Calculated properties

PBEsol on r2SCAN geometries predicts that the recoil ejection of Mo from the surface of initially bare Mo(100), then modified (added S: 2.5 per nm²) (kick along the outward normal to the Mo atom, which has 9 Mo-Mo and 1 Mo-S bonds to the surface and lies 0.98 Å below the highest atom, 0.79 nm² cell at 0 K) (remark: the same calculation in r2SCAN missed its lab check on differences between elements' cohesive energies) has a frozen-atom removal energy (to take neutral Mo far away with every atom frozen) of 8.27 eV.
RPBE gives silver at a Σ5 (001) twist grain boundary in face-centered cubic rhodium (solute coverage 1.38 atoms/nm²) (remark: the same calculation in r2SCAN missed its lab check) a segregation energy from its most stable site in bulk Rh (negative if bound) (most stable site) of -0.67 eV.